Computed values

low-density a-InGaZnO₄ model with ρ = 4.75 g·cm⁻³, O atom (bonded to 1 In and 2 Zn at 1.87 to 2.04 Å), defect-free, melt-quenched sample 5
functional: LAK on r²SCAN geometries
remark: such values missed their lab check; a learned potential made the glass
quadrupole coupling C_Q of ¹⁷O: 4.87 MHz